| Crystal | Space group | Theory | Remark | Alloy formation energy referenced to the Fm-3m phases of silver and iron [meV/atom] |
|---|---|---|---|---|
| AgFe3 | Pm-3m | DFT-PBE | doubtful: it includes the strain energy of another functional's geometry | 230.3 |